compound; space group; system; theory; remark; (0/−) charge transition level above the VBM [eV]; (0/−) charge transition level below the CBM [eV]
wurtzite InSb; P63mc, #186; O substituting for Sb (O_Sb); r2SCAN+rVV10 with HSE06 band edges; further charges may be stable; 0.27; 0.10